Calculated properties

* O interstitial near the amorphous HfO₂/amorphous InGa₃Zn₂O₈ interface, 0.4 Å into the amorphous InGa3Zn2O8 from interface 2, bonded to 1 Ga + 1 Hf + 1 O at charge 0, bonded to 1 Ga + 2 Hf + 1 Zn at charge -2: TASK (remark: one site in one model; shallow levels aren't counted) lowest-formation-energy charge state with the Fermi level at the valence band edge of amorphous InGa₃Zn₂O₈ 0.00 e, thermodynamically stable charge state for E_F at the a-InGa₃Zn₂O₈ CBM -2 e